PBEsol predicts that the (100) surface of Cr3Rh7 (space group C2/m) (13.2 Å film) (remark: not the ground state) has a mean NN distance of 2.556 Å, an extent of the slab's atomic coordinates along the surface normal of 11.72 Å and a minimum atomic pair distance r_min of 2.507 Å. PBEsol gives Ba replacing Sc (8-fold site) in Sc5Si3 (space group P63/mcm) (1/20 substitution) an energy of substitution of 3.3 eV. r²SCAN+rVV10 predicts that Al3V2 (110) (space group P4132) (thickness t = 9.4 Å) has a WF of 4.3 eV. r2SCAN gives Cu6Ni5Rh (001) (space group P2/m) (thickness t = 6.1 Å) a density of states within about 0.2 eV of the Fermi energy of 0.897 states/eV per atom, a spin polarization around the Fermi energy of -61.98 % and a largest local magnetic moment (spin contribution) of 0.767 μB. BEEF-vdW predicts that NiPtPdTe6 (space group P312) has an average volume per atom of 26 Å³/atom. r2SCAN gives TiNiLa2O6 (space group R-3) (remark: not the ground state) an enthalpy of formation of -3.2 eV per atom. PBEsol predicts that In replacing vanadium in a sheet of VZrHfS6 (1/4 substitution) has a WF of 6.0 eV. r²SCAN+rVV10 predicts that InMnAgTe3 (space group P1) has a largest local magnetic moment (spin contribution) of 4.460 μB. TASK predicts that Bi replacing Sb (site 2 of 3) in ScSb3Se3Te3 (space group Cm) (1/9 substitution) has a calculated width of the largest electronic gap close to EF of 0.822 eV and a calculated E_gap (HOMO-LUMO) of 0.822 eV. MACE-MPA-0 (machine-learned potential) gives CuPd2Mg (space group Fm-3m) a Hill shear modulus of 33.90 GPa, a VRH Young's modulus of 92.66 GPa, an elastic constant C11 of 128.0 GPa, an elastic constant C12 of 109.6 GPa, an elastic constant C44 of 74.56 GPa and an isotropic Poisson ratio (VRH) of 0.367. r2SCAN predicts that N replacing O in Nb2O2F3 (space group C2/c) (1/8 substitution) has a lattice parameter a of 12.96 Å, a b-axis length of 5.148 Å, a c lattice constant of 5.722 Å, an average distance from the impurity site to the 3 nearest atoms of 1.983 Å and a change in cell volume per atom of -0.055 %. HSE06+D3(BJ) predicts that a sheet of LaAt3 (space group Cmcm) (number of layers: 2) has a VBM depth below vacuum of 5.9 eV. PBEsol gives Ge substituting for O (site 2 of 2) in ramsdellite TiO2 (space group Pnma) (1 in 16) a total spin magnetic moment of the cell of 2 μB and a largest local magnetic moment (spin contribution) of 0.251 μB. PBEsol gives Co replacing Nb in NbS (space group P-3m1) (1/18 substitution) an energy of substitution of 1.5 eV. HSE06 gives AlScY2O6 (11-20) (space group R-3) (thickness t = 10.9 Å) an electron affinity of 1.8 eV. PBEsol gives Cd replacing Cu (next to 6 Hf and 3 Zn) in ZnCuHf (space group P31m) (1/9 substitution) an energy of substitution of 1.0 eV.